Calculations on TlLaMgTe₃ [#63] with r2SCAN+rVV10 yield a 5s orbital population per Te atom (occupied states) of 1.8, a centre of gravity of the occupied Te 5s states with respect to the top of the valence band of -10.10 eV, a 5p orbital population per Te atom (occupied states) of 4.7 and a centre of gravity of the occupied Te 5p states with respect to the top of the valence band of -1.60 eV. Calculations on Sr₂AlIrO₆ [#225] with DFT (r2SCAN) yield a 3p orbital population per Al atom (occupied states) of 0.6, an EF-referenced center of mass of the occupied Al 3p partial DOS of -5.83 eV, a 5d orbital population per Ir atom (occupied states) of 6.4, an EF-referenced center of mass of the occupied Ir 5d partial DOS of -4.73 eV, a 2p orbital population per O atom (occupied states) of 5.1 and an EF-referenced center of mass of the occupied O 2p partial DOS of -3.85 eV. Calculations on C₂₈H₁₄I₂N₄S₁₂ [#2] with r2SCAN+rVV10 yield a 2p orbital population per C atom (occupied states) of 2.5, an EF-referenced center of mass of the occupied C 2p partial DOS of -6.22 eV, a 1s orbital population per H atom (occupied states) of 0.6, an EF-referenced center of mass of the occupied H 1s partial DOS of -6.97 eV, a 2p orbital population per N atom (occupied states) of 3.5 and an EF-referenced center of mass of the occupied N 2p partial DOS of -4.89 eV. Calculations on C₅H₁₂ClNO [#14] with r2SCAN+rVV10 yield a 2p orbital population per C atom (occupied states) of 2.9, a centre of gravity of the occupied C 2p states with respect to the top of the valence band of -4.78 eV, a 1s orbital population per H atom (occupied states) of 0.7, a centre of gravity of the occupied H 1s states with respect to the top of the valence band of -5.22 eV, a 2p orbital population per O atom (occupied states) of 5.0 and a centre of gravity of the occupied O 2p states with respect to the top of the valence band of -3.44 eV. With DFT (r2SCAN), we obtain for TiVMoRh [#216] a 3d orbital population per Ti atom (occupied states) of 2.8, an EF-referenced center of mass of the occupied Ti 3d partial DOS of -2.50 eV, a 3d orbital population per V atom (occupied states) of 3.8, an EF-referenced center of mass of the occupied V 3d partial DOS of -2.33 eV, a 4d orbital population per Mo atom (occupied states) of 5.6 and an EF-referenced center of mass of the occupied Mo 4d partial DOS of -2.32 eV. With DFT (r2SCAN), we obtain for CaAuIn [P63/mmc] a 5d orbital population per Au atom (occupied states) of 9.7, an EF-referenced center of mass of the occupied Au 5d partial DOS of -4.64 eV, a 5s orbital population per In atom (occupied states) of 1.5, an EF-referenced center of mass of the occupied In 5s partial DOS of -5.52 eV, a 5p orbital population per In atom (occupied states) of 2.8 and an EF-referenced center of mass of the occupied In 5p partial DOS of -2.17 eV. Calculations on LaOs₂Al₂B [#123] with DFT (r2SCAN) yield a 3p orbital population per Al atom (occupied states) of 2.1, an EF-referenced center of mass of the occupied Al 3p partial DOS of -3.23 eV, a 2p orbital population per B atom (occupied states) of 2.4 and an EF-referenced center of mass of the occupied B 2p partial DOS of -4.26 eV. Calculations on Ta₅Nb₂W₅ [#12] with DFT (r2SCAN) yield a 5d orbital population per Ta atom (occupied states) of 4.0, an EF-referenced center of mass of the occupied Ta 5d partial DOS of -2.02 eV, a 4d orbital population per Nb atom (occupied states) of 4.4, an EF-referenced center of mass of the occupied Nb 4d partial DOS of -2.00 eV, a 5d orbital population per W atom (occupied states) of 4.9 and an EF-referenced center of mass of the occupied W 5d partial DOS of -2.17 eV. Calculations on K₄LaY₃Te₈ [#166] with r2SCAN+rVV10 yield a 3p orbital population per K atom (occupied states) of 6.0, a centre of gravity of the occupied K 3p states with respect to the top of the valence band of -13.69 eV, a 5d orbital population per La atom (occupied states) of 1.8, a 4f orbital population per La atom (occupied states) of 0.2, a centre of gravity of the occupied La 4f states with respect to the top of the valence band of -0.92 eV and a 4d orbital population per Y atom (occupied states) of 1.8. With r2SCAN+rVV10, we obtain for C₁₉H₁₂BrN [#2] a 2p orbital population per C atom (occupied states) of 2.8, a centre of gravity of the occupied C 2p states with respect to the top of the valence band of -4.93 eV, a 1s orbital population per H atom (occupied states) of 0.7, a centre of gravity of the occupied H 1s states with respect to the top of the valence band of -6.00 eV, a 2p orbital population per N atom (occupied states) of 3.6 and a centre of gravity of the occupied N 2p states with respect to the top of the valence band of -3.45 eV. Calculations on ordered PdIn₀.₇₅Ga₀.₂₅ [#146] with DFT (r2SCAN) yield a 4d orbital population per Pd atom (occupied states) of 9.3, an EF-referenced center of mass of the occupied Pd 4d partial DOS of -3.13 eV, a 5s orbital population per In atom (occupied states) of 1.0, an EF-referenced center of mass of the occupied In 5s partial DOS of -6.08 eV, a 5p orbital population per In atom (occupied states) of 2.0 and an EF-referenced center of mass of the occupied In 5p partial DOS of -3.65 eV. With DFT (r2SCAN), we obtain for Ti₆SnSb [#200] a 3d orbital population per Ti atom (occupied states) of 3.0, an EF-referenced center of mass of the occupied Ti 3d partial DOS of -1.38 eV, a 5s orbital population per Sn atom (occupied states) of 1.3, an EF-referenced center of mass of the occupied Sn 5s partial DOS of -8.46 eV, a 5p orbital population per Sn atom (occupied states) of 3.4 and an EF-referenced center of mass of the occupied Sn 5p partial DOS of -3.11 eV. Calculations on Fr₅AgO₂Te [#123] with r2SCAN+rVV10 yield a 5p orbital population per Te atom (occupied states) of 5.3 and a centre of gravity of the occupied Te 5p states with respect to the top of the valence band of -1.14 eV. Calculations on (H₃O)LiSO₄ [#33] with DFT (r2SCAN) yield a 1s orbital population per H atom (occupied states) of 0.4, a centre of gravity of the occupied H 1s states with respect to the top of the valence band of -8.32 eV, a 3p orbital population per S atom (occupied states) of 1.2, a centre of gravity of the occupied S 3p states with respect to the top of the valence band of -5.73 eV, a 2p orbital population per O atom (occupied states) of 4.9 and a centre of gravity of the occupied O 2p states with respect to the top of the valence band of -3.06 eV. With DFT (r2SCAN), we obtain for CaSiTeO₆ [#149] a 2p orbital population per O atom (occupied states) of 5.1 and a centre of gravity of the occupied O 2p states with respect to the top of the valence band of -2.19 eV. With DFT (r2SCAN), we obtain for Au₄ZnSn [#10] a 5d orbital population per Au atom (occupied states) of 9.7, an EF-referenced center of mass of the occupied Au 5d partial DOS of -4.63 eV, a 3d orbital population per Zn atom (occupied states) of 10, an EF-referenced center of mass of the occupied Zn 3d partial DOS of -7.55 eV, a 5s orbital population per Sn atom (occupied states) of 1.7 and an EF-referenced center of mass of the occupied Sn 5s partial DOS of -7.00 eV. Calculations on Na₃PaF₈ [#139] with DFT (r2SCAN) yield a 6d orbital population per Pa atom (occupied states) of 1.3, a centre of gravity of the occupied Pa 6d states with respect to the top of the valence band of -2.75 eV, a 5f orbital population per Pa atom (occupied states) of 1.3, a centre of gravity of the occupied Pa 5f states with respect to the top of the valence band of -1.62 eV, a 2p orbital population per F atom (occupied states) of 5.5 and a centre of gravity of the occupied F 2p states with respect to the top of the valence band of -1.43 eV. Calculations on Fr₂As₂P [#69] with r2SCAN+rVV10 yield a 4s orbital population per As atom (occupied states) of 1.7, a centre of gravity of the occupied As 4s states with respect to the top of the valence band of -10.73 eV, a 4p orbital population per As atom (occupied states) of 3.7, a centre of gravity of the occupied As 4p states with respect to the top of the valence band of -2.93 eV, a 3p orbital population per P atom (occupied states) of 3.8 and a centre of gravity of the occupied P 3p states with respect to the top of the valence band of -2.98 eV. With r2SCAN+U, we obtain for ScU3O10 [P-1] a 3d orbital population per Sc atom (occupied states) of 1.1, a centre of gravity of the occupied Sc 3d states with respect to the top of the valence band of -3.70 eV, a 6d orbital population per U atom (occupied states) of 1.6, a centre of gravity of the occupied U 6d states with respect to the top of the valence band of -4.32 eV, a 5f orbital population per U atom (occupied states) of 2.5 and a centre of gravity of the occupied U 5f states with respect to the top of the valence band of -2.73 eV. Calculations on Au7InAl2 [I4/mmm] with DFT (r2SCAN) yield a 5d orbital population per Au atom (occupied states) of 9.7, an EF-referenced center of mass of the occupied Au 5d partial DOS of -4.95 eV, a 5s orbital population per In atom (occupied states) of 1.4, an EF-referenced center of mass of the occupied In 5s partial DOS of -5.91 eV, a 5p orbital population per In atom (occupied states) of 2.3 and an EF-referenced center of mass of the occupied In 5p partial DOS of -4.16 eV. With DFT (r2SCAN), we obtain for ZrTiRh [#129] a 4d orbital population per Zr atom (occupied states) of 3.1, an EF-referenced center of mass of the occupied Zr 4d partial DOS of -1.84 eV, a 3d orbital population per Ti atom (occupied states) of 2.8, an EF-referenced center of mass of the occupied Ti 3d partial DOS of -1.67 eV, a 4d orbital population per Rh atom (occupied states) of 8.3 and an EF-referenced center of mass of the occupied Rh 4d partial DOS of -3.24 eV. Calculations on C₆H₂₄Cl₆N₃Sb [#2] with r2SCAN+rVV10 yield a 2p orbital population per N atom (occupied states) of 3.9, a centre of gravity of the occupied N 2p states with respect to the top of the valence band of -7.61 eV, a 1s orbital population per H atom (occupied states) of 0.6, a centre of gravity of the occupied H 1s states with respect to the top of the valence band of -5.68 eV, a 5s orbital population per Sb atom (occupied states) of 1.9 and a centre of gravity of the occupied Sb 5s states with respect to the top of the valence band of -6.96 eV. Calculations on α-HfMo₂O₈ with r2SCAN+rVV10 yield a 5d orbital population per Hf atom (occupied states) of 1.6, a centre of gravity of the occupied Hf 5d states with respect to the top of the valence band of -3.14 eV, a 4d orbital population per Mo atom (occupied states) of 3.4, a centre of gravity of the occupied Mo 4d states with respect to the top of the valence band of -3.62 eV, a 2p orbital population per O atom (occupied states) of 4.7 and a centre of gravity of the occupied O 2p states with respect to the top of the valence band of -1.93 eV. With DFT (r2SCAN), we obtain for Lu3Tl5 [Cmcm] a 5d orbital population per Lu atom (occupied states) of 2.1, an EF-referenced center of mass of the occupied Lu 5d partial DOS of -2.49 eV, a 4f orbital population per Lu atom (occupied states) of 14, an EF-referenced center of mass of the occupied Lu 4f partial DOS of -5.86 eV, a 6s orbital population per Tl atom (occupied states) of 1.3 and an EF-referenced center of mass of the occupied Tl 6s partial DOS of -6.79 eV. With r2SCAN+rVV10, we obtain for SnF4 [P21/c] a 5s orbital population per Sn atom (occupied states) of 0.5, a centre of gravity of the occupied Sn 5s states with respect to the top of the valence band of -5.88 eV, a 5p orbital population per Sn atom (occupied states) of 0.7, a centre of gravity of the occupied Sn 5p states with respect to the top of the valence band of -3.55 eV, a 2p orbital population per F atom (occupied states) of 5.6 and a centre of gravity of the occupied F 2p states with respect to the top of the valence band of -1.82 eV. With DFT (r2SCAN), we obtain for HfTaW₁₄ [#65] a 5d orbital population per Hf atom (occupied states) of 3.2, an EF-referenced center of mass of the occupied Hf 5d partial DOS of -2.41 eV, a 5d orbital population per Ta atom (occupied states) of 4.0, an EF-referenced center of mass of the occupied Ta 5d partial DOS of -2.52 eV, a 5d orbital population per W atom (occupied states) of 4.9 and an EF-referenced center of mass of the occupied W 5d partial DOS of -2.87 eV. Calculations on Cs2Ni(NO3)4 [P-1] with r2SCAN+U yield a 2p orbital population per O atom (occupied states) of 4.5 and a centre of gravity of the occupied O 2p states with respect to the top of the valence band of -3.51 eV. With DFT (r2SCAN), we obtain for LiAc2NbO6 [P21/c] a 6d orbital population per Ac atom (occupied states) of 1.1, a centre of gravity of the occupied Ac 6d states with respect to the top of the valence band of -2.25 eV, a 5f orbital population per Ac atom (occupied states) of 0.4, a centre of gravity of the occupied Ac 5f states with respect to the top of the valence band of -1.66 eV, a 4d orbital population per Nb atom (occupied states) of 2.5 and a centre of gravity of the occupied Nb 4d states with respect to the top of the valence band of -3.18 eV. With DFT (r2SCAN), we obtain for Pt3ZnB [R-3m] a 5d orbital population per Pt atom (occupied states) of 9.0, an EF-referenced center of mass of the occupied Pt 5d partial DOS of -3.97 eV, a 3d orbital population per Zn atom (occupied states) of 10, an EF-referenced center of mass of the occupied Zn 3d partial DOS of -7.48 eV, a 2p orbital population per B atom (occupied states) of 2.5 and an EF-referenced center of mass of the occupied B 2p partial DOS of -5.77 eV. With DFT (r2SCAN), we obtain for Ca₂LaNi [#38] a 5d orbital population per La atom (occupied states) of 2.7, an EF-referenced center of mass of the occupied La 5d partial DOS of -1.74 eV, a 4f orbital population per La atom (occupied states) of 0.2, an EF-referenced center of mass of the occupied La 4f partial DOS of -1.48 eV, a 3d orbital population per Ni atom (occupied states) of 8.9 and an EF-referenced center of mass of the occupied Ni 3d partial DOS of -1.95 eV. With DFT (r2SCAN), we obtain for SrMg₄Ga [#63] a 4s orbital population per Ga atom (occupied states) of 1.7, an EF-referenced center of mass of the occupied Ga 4s partial DOS of -6.25 eV, a 4p orbital population per Ga atom (occupied states) of 3.9 and an EF-referenced center of mass of the occupied Ga 4p partial DOS of -1.94 eV. With DFT (r2SCAN), we obtain for Hf2IrGa3 [Cm] a 5d orbital population per Hf atom (occupied states) of 3.0, an EF-referenced center of mass of the occupied Hf 5d partial DOS of -2.65 eV, a 5d orbital population per Ir atom (occupied states) of 8.0, an EF-referenced center of mass of the occupied Ir 5d partial DOS of -3.17 eV, a 4s orbital population per Ga atom (occupied states) of 1.0 and an EF-referenced center of mass of the occupied Ga 4s partial DOS of -7.47 eV.